Pd2PtGe (Fmmm) was studied in r²SCAN, where its ρλ figure of merit along the worst transport axis equals 57.2 ×10⁻¹⁶ Ω m².
Within r²SCAN, BaNi8As4 (I4/m) is found to have a ρλ figure of merit along the worst transport axis of 19.0 ×10⁻¹⁶ Ω m².
Within r²SCAN, Fr2Tl2Pb (C2/c) is found to have a ρλ figure of merit along the worst transport axis of 267 ×10⁻¹⁶ Ω m².
Within r²SCAN, Fe5Ni (Cmmm) is found to have a ρλ figure of merit along the worst transport axis of 11.2 ×10⁻¹⁶ Ω m² and a transport spin polarization of 70 %.